- Fe_2 on F-terminated TiN(111), F filling every site of the next N layer, minimum-energy surface-parallel geometry: r2SCAN+rVV10 (remark: an idealized termination) shortest Fe-Fe distance within the cluster 2.17 Å, shortest distance to a surface F atom 2.05 Å, net Bader charge on the cluster 0.87 e, net Hirshfeld spin moment on the cluster 6.9 μB, adhesion energy against the free cluster frozen in this shape (positive if bound) 0.59 eV
- a 6-atom Fe cluster on bare GaN(10-10), lowest heaped or upright form: r2SCAN+rVV10 shortest Fe-Fe distance within the cluster 2.29 Å, shortest distance to a surface N atom 1.90 Å, net Bader charge on the cluster 1.45 e, net Hirshfeld spin moment on the cluster 19.7 μB, adhesion energy against the free cluster frozen in this shape (positive if bound) 10.10 eV